With PBEsol, we obtain for a (10-10) slab of W2TaN3 (space group P-62m) (film 12.9 angstroms in thickness) a surface energy per unit area of 2.3 J m⁻². Calculations on a (001) slab of B20 manganese monosilicide (space group P213) (film 8.9 angstroms in thickness) with PBEsol yield a surface energy per unit area of 2.5 J m⁻². Calculations on a (11-20) slab of NiCoRuGe6 (space group P3m1) (film 6.1 angstroms in thickness) with PBE yield a surface energy per unit area of 0.9 J m⁻². Calculations on the (11-20) surface of Ga4P2AsSb (space group R3m) (10.2 Å film) with PBE+D3 (remark: doubtful: it includes the strain energy of another functional's geometry) yield a surface energy per unit area of 0.7 J m⁻². Calculations on a (11-20) slab of bismuth-I (film 4.6 angstroms in thickness) with PBE yield a surface energy per unit area of 0.2 J m⁻². In the lab, Bi (phase not stated) shows a mean surface energy of 0.55 J/m² (523 K, approximate value). With LDA, we obtain for a (100) slab of Al2NiNb (space group I-4m2) (film 7.6 angstroms in thickness) (remark: doubtful: it includes the strain energy of another functional's geometry) a surface energy per unit area of 2.1 J m⁻². With MACE-MPA-0 (machine-learned potential), we obtain for a (110) slab of chalcopyrite silver indium selenide (film 6.4 angstroms in thickness) a surface energy per unit area of 0.3 J m⁻². Calculations on a (100) slab of CuNiCo (space group Imm2) (film 6.1 angstroms in thickness) with PBEsol yield a surface energy per unit area of 2.5 J m⁻². Calculations on a (010) slab of W2TaTi (space group Cmm2) (film 6.8 angstroms in thickness) with SevenNet-0 (machine-learned potential) yield a surface energy per unit area of 2.9 J m⁻². Calculations on a (100) slab of Co4Fe (space group C2/m) (film 3.6 angstroms in thickness) with EAM (force field) yield a surface energy per unit area of 2.2 J m⁻². Calculations on a (110) slab of chalcopyrite zinc silicon arsenide (film 7.9 angstroms in thickness) with PBE (remark: doubtful: it includes the strain energy of another functional's geometry) yield a surface energy per unit area of 0.6 J m⁻². Calculations on a (110) slab of SnIn (space group P4/mmm) (film 4.7 angstroms in thickness) with LDA (remark: doubtful: it includes the strain energy of another functional's geometry) yield a surface energy per unit area of 0.7 J m⁻².